Computed values

boron nitride, primary knock-on nitrogen atom, h-BN structure, bonded to 3 B, 192-atom cell, 0 K, r2SCAN+rVV10 lattice parameters, PKA direction [-0.1 -0.52 0.62 1] in four-index notation, 77° off-bond, 1.2 Å impact parameter on the B atom 3.0 Å ahead by r2SCAN molecular dynamics (remark: not checked against measurements; from the kinematics of one head-on collision with a free atom) → threshold H ion energy for any lasting displacement damage 94.6 eV, threshold He ion energy for any lasting displacement damage 34.3 eV, threshold B ion energy for any lasting displacement damage 24.1 eV, threshold F ion energy for any lasting displacement damage 24.3 eV, threshold Ar ion energy for any lasting displacement damage 30.8 eV, threshold As ion energy for any lasting displacement damage 44.6 eV
silicon carbide (P6₃mc), primary knock-on silicon atom, polytype 4H, site: one of the inequivalent positions, coordination: 4 C, cell: 192 atoms at 0 K, recoil direction: [1 -0.61 -0.39 0.7], angle to bonded-neighbor direction: 33°, impact parameter: 0.7 Å to Si lying 3.0 Å ahead by r2SCAN molecular dynamics (remark: not checked against measurements; from the kinematics of one head-on collision with a free atom) → threshold H ion energy for any lasting displacement damage 579 eV, threshold He ion energy for any lasting displacement damage 177 eV, threshold B ion energy for any lasting displacement damage 96.5 eV, threshold F ion energy for any lasting displacement damage 80.5 eV, threshold Ar ion energy for any lasting displacement damage 79.9 eV, threshold As ion energy for any lasting displacement damage 97.7 eV
hafnium oxide, primary knock-on oxygen atom, monoclinic baddeleyite, a < b < c, β = 99°, PKA coordinated by 3 Hf, 192-atom supercell at 0 K, recoil direction about 3° from [100] and 34° from the direction to a bonded neighbor, impact parameter 1.1 Å to the O atom 2.8 Å ahead by r2SCAN molecular dynamics (remark: this method missed its lab check in oxides; from the kinematics of one head-on collision with a free atom) → threshold H ion energy for any lasting displacement damage 117 eV, threshold He ion energy for any lasting displacement damage 40.6 eV, threshold B ion energy for any lasting displacement damage 27.0 eV, threshold F ion energy for any lasting displacement damage 26.2 eV, threshold Ar ion energy for any lasting displacement damage 31.8 eV, threshold As ion energy for any lasting displacement damage 44.8 eV